| formula | symmetry | case | theory | remark | result |
|---|---|---|---|---|---|
| PbSiGe2 | Pmm2 | - | DFT (PBE) | - | longest distance from Pb to its first shell of neighbours 2.721 Å |
| Pb2Ti2P3F3 | Pmmm | -1.5% biaxial strain parallel to (001) | DFT (PBEsol) | - | longest distance from Pb to its first shell of neighbours 3.112 Å; strain normal to the (001) plane 1.015 % |
| Pb5C3Ge2 | P3m1 | pressure: 1 GPa | r2SCAN meta-GGA | doubtful | longest distance from Pb to its first shell of neighbours 3.594 Å |
| Pb3Se2Te | Immm | under uniaxial strain of -0.8% in the [010] direction | DFT (PBE) | - | longest distance from Pb to its first shell of neighbours 3.263 Å; mean transverse strain 0.063 % |
| Ba2PbTiO6 | Pmm2 | under uniaxial strain of -1.2% in the [100] direction | r2SCAN meta-GGA | - | longest distance from Pb to its first shell of neighbours 2.205 Å; mean transverse strain 0.330 % |
| PdZnPb8 | C222 | +0.8% biaxial strain parallel to (010) | DFT (PBEsol) | - | longest distance from Pb to its first shell of neighbours 3.002 Å; strain normal to the (010) plane -0.955 % |
| ordered CsPbCl1.5I0.5Br | Pmm2 | +2% biaxial strain parallel to (001) | DFT (PBEsol) | - | longest distance from Pb to its first shell of neighbours 3.122 Å; strain normal to the (001) plane -0.687 % |
| ordered PbSe0.125Te0.875 | C2/m | under uniaxial strain of -0.8% in the [010] direction | DFT (PBE) | - | longest distance from Pb to its first shell of neighbours 3.308 Å; mean transverse strain 0.251 % |
| BaPbHfZrO6 | Pmmm | +2% uniaxial strain along [010] | r2SCAN meta-GGA | - | longest distance from Pb to its first shell of neighbours 3.006 Å; mean transverse strain -0.527 % |
| PbSnSSe | Pm | -2% biaxial strain in the (001) plane | rev-vdW-DF2 | - | longest distance from Pb to its first shell of neighbours 3.615 Å; strain normal to the (001) plane 0.965 % |
| Pb7S6Se | C2/m | under uniaxial strain of -1% in the [001] direction | r2SCAN meta-GGA | - | longest distance from Pb to its first shell of neighbours 3.054 Å; mean transverse strain 0.345 % |
| PbCdS2 | Cm | under uniaxial strain of -0.75% in the [001] direction | DFT (PBE) | - | longest distance from Pb to its first shell of neighbours 3.016 Å; mean transverse strain 0.258 % |
| BaPbTi2O6 | Pmm2 | under uniaxial strain of -1% in the [001] direction | DFT (PBEsol) | - | longest distance from Pb to its first shell of neighbours 2.800 Å; mean transverse strain 0.212 % |
| PbHgSSe | Pmm2 | pressure: 3 GPa | DFT (PBEsol) | - | longest distance from Pb to its first shell of neighbours 2.887 Å; change in volume -7.554 % |
| ordered PbCdS1.75Se0.25 | Cm | under uniaxial strain of -1.2% in the [001] direction | DFT (PBEsol) | - | longest distance from Pb to its first shell of neighbours 3.154 Å; mean transverse strain 0.274 % |
| Pb2SnS2Se | Imm2 | +2% uniaxial strain along [100] | DFT (PBEsol) | - | longest distance from Pb to its first shell of neighbours 3.064 Å; mean transverse strain -0.640 % |
| PbRuO4 | Cmmm | pressure: 8 GPa | DFT (PBE) | - | longest distance from Pb to its first shell of neighbours 2.192 Å; change in volume -5.287 % |
| SnPbGe2 | Pmn21 | - | r2SCAN meta-GGA | - | longest distance from Pb to its first shell of neighbours 2.743 Å |
| Au4PbSnP4 | Amm2 | -1.5% biaxial strain parallel to (001) | DFT (PBE) | - | longest distance from Pb to its first shell of neighbours 3.314 Å; strain normal to the (001) plane 0.836 % |
| PbSi5 | C2/m | +3% biaxial strain parallel to (010) | DFT (PBEsol) | - | longest distance from Pb to its first shell of neighbours 2.708 Å; strain normal to the (010) plane -2.131 % |
| Pb3Cd3S2Se4 | P4mm | -0.8% biaxial strain in the (110) plane | r2SCAN meta-GGA | doubtful: the result may have an error that comes from the set-up or the analysis | longest distance from Pb to its first shell of neighbours 3.196 Å |
| SrPbTi2O6 | Amm2 | -1% biaxial strain parallel to (001) | DFT (PBEsol) | - | longest distance from Pb to its first shell of neighbours 2.490 Å; strain normal to the (001) plane 1.940 % |
| PbSnO3 | Amm2 | +2.25% biaxial strain parallel to (010) | DFT (PBE) | - | longest distance from Pb to its first shell of neighbours 2.671 Å; strain normal to the (010) plane -1.459 % |
| PbGe3Se4 | Pm | -1.5% biaxial strain parallel to (001) | r2SCAN+rVV10 | - | longest distance from Pb to its first shell of neighbours 3.515 Å; strain normal to the (001) plane 0.640 % |
| ordered PbZr0.5Ti0.5O3 | Pmm2 | - | DFT (PBEsol) | - | longest distance from Pb to its first shell of neighbours 2.905 Å |
| PbGe9 | Imm2 | under uniaxial strain of -1.5% in the [100] direction | DFT (PBE) | - | longest distance from Pb to its first shell of neighbours 2.736 Å; mean transverse strain 0.373 % |
| PbSe | Cmcm | under uniaxial strain of +1.2% in the [100] direction | rev-vdW-DF2 | - | longest distance from Pb to its first shell of neighbours 3.102 Å; mean transverse strain -0.327 % |
| PbSi3C2Ge2 | Cmm2 | - | r2SCAN meta-GGA | - | longest distance from Pb to its first shell of neighbours 2.691 Å |
| Pb4Ti2Sb2O13 | Imm2 | - | DFT (PBE) | - | longest distance from Pb to its first shell of neighbours 2.948 Å |
| Pb3ZrTi2O9 | Pmm2 | -1% biaxial strain parallel to (100) | r2SCAN meta-GGA | - | longest distance from Pb to its first shell of neighbours 2.899 Å; strain normal to the (100) plane 0.761 % |
| PbZrO3 | Cmcm | +0.8% uniaxial strain along [100] | r2SCAN meta-GGA | - | longest distance from Pb to its first shell of neighbours 2.711 Å; mean transverse strain -0.183 % |
| PbSn | F222 | +0.5% biaxial strain parallel to (100) | DFT (PBEsol) | - | longest distance from Pb to its first shell of neighbours 3.230 Å; strain normal to the (100) plane -0.266 % |